Rb$_{2}$YScSe$_{4}$ (space group P2/m), +1.2% uniaxial strain along [001]
functional: DFT-r2SCAN
strain energy E$_{s}$: 0.825 meV per atom
uniaxial stress (tension positive): 0.749 GPa

Mg$_{2}$ZnHgS$_{4}$ (space group P$\bar{4}$2m)
functional: PET-OMat-S (machine-learned potential)
remark: without LO-TO splitting
ω$_{max}$(Γ): 336 cm^-1

Sc2TiZnN (space group P4/mmm)
functional: PBEsol+DMFT
maximum dynamically screened moment of a d shell in the paramagnetic state: 0.196 μB
maximum short-time (τ = 0) d-shell moment: 1.622 μB
quasiparticle mass enhancement: 1.159

Cd$_{2}$Zn$_{2}$Se$_{3}$Te (space group R3m)
functional: Stillinger-Weber (force field)
elastic constant C$_{44}$: 28.69 GPa
Poisson's ratio from the Hill-averaged bulk and shear moduli: 0.285
speed of sound (longitudinal, polycrystalline): 4.279 km/s
polycrystalline transverse sound velocity: 2.345 km/s
Θ$_{D}$ (elastic): 260.9 K